First-principles data

Calculations on CaZn₂N₂ [P-3m1] with r²SCAN, averaged at 300 K yield a ⟨mh*⟩ of 0.73 mₑ. With r²SCAN+rVV10, averaged at 300 K, we obtain for demicheleite-(Br) (BiSBr) [Pnma] a ⟨mh*⟩ of 1.54 mₑ.